Computed values

At the r²SCAN level, a (001) slab of monoclinic RhPt8Pd2 in C2/m, No. 12 (thickness t = 11.9 Å) shows an average nearest-neighbor distance of 2.692 Å, a film thickness (nucleus to nucleus) of 10.94 Å and a smallest interatomic separation of 2.612 Å.